WC gives Hf2O6Ti (P-31m) an incompressibility of 221 GPa.
r2SCAN predicts that Ge11Si3 (R3m) has a density ρ of 4.726 g cm⁻³, a mean nearest-neighbour distance of 2.421 Å, a cell parameter a of 3.973 Å, a unit cell dimension c of 68.11 Å and a ⟨dNN⟩ (Si site, 4-fold coordination) of 2.417 Å.
PBEsol gives LiNSn (P6_3mc) (remark: without LO-TO splitting) a top zone-centre optical mode of 535 cm⁻¹.
vdW-DF gives HfInSeS (R3m) an electronic density of states near the Fermi level (within about 0.2 eV) of 0.447 states/eV per atom and an average Fermi velocity of 4.942 10⁵ m/s.